First-principles data

[HSE06] F2 Rb1 (space group I4/mmm, tetragonal), Ba_Rb, 1 in 8 (remark: doubtful: it includes the strain energy of another functional's geometry): substitution energy = -6.7 eV
[r2SCAN] Ti5Si3 (space group I4/mcm): density of states within about 0.4 eV of the Fermi level = 0.998 states/eV per atom
[r2SCAN] Al3 As5 In3 P1 (space group Pm, monoclinic), Si_Al (next to 3 As and 1 P), 1 in 6: lattice constant a = 7.221 Å, lattice constant b = 4.128 Å, lattice constant c = 10.11 Å, mean distance from the doped site to its 4 nearest neighbours = 2.458 Å, change in volume per atom = 0.094 %
[HISS] U3O8 (space group P-62m): calculated gap between filled and empty levels = 0.000 eV, largest spin moment on one atom = 0.591 μB
[PBEsol] Fe3 Nb3 O11 S1 (space group P1, triclinic), middle pair (remark: not the ground state): net spin moment of the cell = 28 μB, largest spin moment on one atom = 3.810 μB
[r2SCAN] Al2 Co3 W1 (space group P4/mmm, tetragonal), (110) facet, 3.9 Å film: calculated band gap = 0.0 eV
[LDA] Au2 Bi2 Ge1 (space group P-1, triclinic), (100) facet, 7.9 Å film: work function = 4.2 eV
[rVV10] Cl2 Mo1 O2 (space group Cc, monoclinic): volume = 21 Å³ per atom
[SevenNet-l3i5 (machine-learned potential)] In4Ga4SeTe7 (space group Pm), Si substituting for Ga (site 2 of 4), 1 in 8 (remark: doubtful: it includes the strain energy of another functional's geometry): substitution energy = 1.1 eV
[SCAN+rVV10] Au3Cu4 (space group Fmmm): density of states within about 0.4 eV of the Fermi level = 0.275 states/eV per atom
[LDA] Al1 Ga1 S4 Sr1 (space group P4/nbm, tetragonal), Sn_Al, 1 in 4: net spin moment of the cell = 0.966 μB, largest spin moment on one atom = 0.191 μB
[r2SCAN] ordered Ge0.5Si5.5C (space group Cm, monoclinic), V_Si^{0} (site 11 of 11), 28-atom cell: density of states within about 0.4 eV of the Fermi level = 0.134 states/eV per atom